DFT results

Pd15Mn5B (P4mm) by PBE → lattice constant a 4.041 Å, lattice constant c 19.22 Å
PbS (P63/mmc), starting prototype: wurtzite by r2SCAN+rVV10 → density 6.213 g/cm³, mean distance to the nearest neighbour 2.871 Å, lattice constant a 4.973 Å, lattice constant c 5.972 Å, shortest distance from Pb to another atom 2.871 Å [lab value: PbS (Fm-3m): density = 7.5 g/cm³ (300 K)]
Cd6S3Se2Te (Cm), -0.5% [001] uniaxial strain by HSE06@PBE → calculated smallest direct gap 1.304 eV
MgCdSe2 (R3m), -1% biaxial strain in the (10-10) plane by r2SCAN → lowest optical phonon at the zone centre (negative if imaginary) 43.32 cm⁻¹, mean electronic relative permittivity 5.215, long-wavelength refractive index (mean over directions) 2.284
ZrHf2GeO8 (Cm) by LDA → electron effective mass 0.98 m_e
Fe5CuSe6 (P-3m1), -1% [11-20] uniaxial strain by PBEsol → mean transverse strain 0.337 %
Ni3ISn2N (R3m) by vdW-DF-cx (remark: doubtful: it includes the strain energy of another functional's geometry) → formation energy 0.0 eV/atom
WTiO5 (Amm2) by PET-OMat-S (machine-learned potential) (remark: without LO-TO splitting) → highest zone-center phonon 807 cm-1